formula & theory & result \\
\hline
Cu(111) with adsorbed SiHCl$_3$ & rev-vdW-DF2 & Cl-Si bond length of the adsorbed species 2.05 Å; Si-H bond length of the adsorbed species 1.48 Å \\
Si$_2$Cl$_6$ adsorbed on the Si-terminated CoSi$_2$(111) surface & rev-vdW-DF2 & Cl-Si bond length of the adsorbed species 2.05 Å; length of the Si–Si bond in the adsorbed state 2.37 Å \\